Within DFT (PBEsol), the point defect Zn_Pt in cubic Ti2VPt (space group Fm-3m) (1/8 substitution) is found to have a substitution energy of 2.15 eV. The point defect In_Cd in rhombohedral ordered Cd0.5Hg0.5Se0.5Te0.5 (space group R3m) (1/7 substitution) was studied in DFT-LDA (remark: doubtful: it includes the strain energy of another functional's geometry), where its substitution energy equals 0.30 eV. The point defect C_N in willemite-II Si3N4 (1/16 substitution) was studied in r2SCAN meta-GGA (remark: doubtful: it includes the strain energy of another functional's geometry), where its substitution energy equals 3.19 eV. Within DFT (PBEsol), the point defect Si_Al in trigonal AlBN2 (space group P3m1) (1/9 substitution) is found to have a substitution energy of 2.21 eV. The point defect Bi_Si in cubic NiSi2 (space group Fm-3m) (1/16 substitution) was studied in DFT (PBE), where its substitution energy equals 2.72 eV. Within DFT (PBE), the point defect Cl_S in wurtzite ZnS (1/18 substitution) is found to have a substitution energy of 1.63 eV. Within DFT-LDA, O substituting for N in ZrMoN2 (space group P-6m2) (1 in 18) (remark: doubtful: it includes the strain energy of another functional's geometry) is found to have a substitution energy of -1.10 eV. Within PBEsol+D3(BJ), the point defect Sb_S in monoclinic ordered In0.5Ga0.5S0.5Se0.5 (space group Cm) (1/9 substitution) (remark: doubtful: it includes the strain energy of another functional's geometry) is found to have a substitution energy of 2.45 eV. Within RPBE, the point defect Ge_Ga (site 1 of 5) in trigonal Ga5AlAs6 (space group P3m1) (1/15 substitution) (remark: doubtful: it includes the strain energy of another functional's geometry) is found to have a substitution energy of 1.10 eV. Ge substituting for Sb (site 3 of 5) in Ga4AlSb5 (space group Cm) (1 in 15) was studied in DFT (PBE) (remark: doubtful: it includes the strain energy of another functional's geometry), where its substitution energy equals 0.49 eV. Sb substituting for Se in Sn2S3Se (space group P3m1) (1 in 4) was studied in PBEsol+D3(BJ) (remark: doubtful: it includes the strain energy of another functional's geometry), where its substitution energy equals 1.55 eV. The point defect Cl_Te in monoclinic InNbSe2Te2 (space group P2/m) (1/8 substitution) was studied in rev-vdW-DF2 (remark: doubtful: it includes the strain energy of another functional's geometry), where its substitution energy equals -1.45 eV. Within SevenNet-0 (machine-learned potential), the point defect Zn_Al in trigonal ordered Ga0.5Al0.5P (space group P3m1) (1/9 substitution) is found to have a substitution energy of 0.85 eV. The point defect Sb_Ge (next to 1 Ge and 3 Si) in triclinic GeSi2 (space group P1) (1/8 substitution) was studied in PET-OMat-S (machine-learned potential), where its substitution energy equals 0.85 eV. Within PBE+D3(BJ), the point defect Sb_Se (site 1 of 3) in trigonal SnPtSSe3 (space group P3m1) (1/12 substitution) is found to have a substitution energy of 0.25 eV. Within DFT-LDA, Ge substituting for Bi (site 2 of 2) in Ga4Bi3Sb (space group I4mm) (1 in 12) (remark: doubtful: it includes the strain energy of another functional's geometry) is found to have a substitution energy of 0.36 eV. Within r2SCAN meta-GGA, the point defect Sb_Ge in tetragonal WGeSi (space group I4mm) (1/9 substitution) (remark: doubtful: it includes the strain energy of another functional's geometry) is found to have a substitution energy of 1.65 eV. The point defect P_S in erlichmanite (OsS2) (1/32 substitution) was studied in MACE-MPA-0 (machine-learned potential), where its substitution energy equals -0.04 eV. The point defect B_Sn in zinc-blende Sn0.5Ge0.5 (1/16 substitution) was studied in DFT-LDA (remark: doubtful: it includes the strain energy of another functional's geometry), where its substitution energy equals 1.21 eV. The point defect Bi_Ge in monoclinic Cu2GeSe3 (space group Cm) (1/5 substitution) was studied in PET-OMat-S (machine-learned potential), where its substitution energy equals 0.38 eV. The point defect Ga_Ge in chalcopyrite CaGeN2 (1/8 substitution) was studied in DFT (PBE) (remark: doubtful: it includes the strain energy of another functional's geometry), where its substitution energy equals 1.06 eV. Within r2SCAN meta-GGA, the point defect Ta_Th in zircon-type ThGeO4 (1/6 substitution) is found to have a substitution energy of 6.33 eV. Within PET-MAD-S 1.6 (machine-learned potential), Nb substituting for Ti in TiAl2 (space group Cmmm) (1 in 12) is found to have a substitution energy of 0.19 eV. V substituting for Ti in TiSiO4 (space group Cmmm) (1 in 4) was studied in r2SCAN+rVV10 (remark: doubtful: it includes the strain energy of another functional's geometry), where its substitution energy equals 1.91 eV.